Computed values

| crystal | system | method | remark | ground-state partial charge on Al from Bader analysis [e] | Q_Bader of Al (final state, incl. core-hole charge) [e] |
|---|---|---|---|---|---|
| bare amorphous Al2O3 substrate | surface Al atom (bonded to 3 O, and to C of the adsorbate; 0.2 Å below the adsorbate-free surface's top heavy atom) beside reacted AlMe3 (split into C2H6Al (on Al and O) and CH3 (on Al)), coverage = 0.90/nm2 | r2SCAN on r2SCAN+rVV10 geometries | one small patch, and a learned potential made the glass; other products may be lower | 2.46 | 2.82 |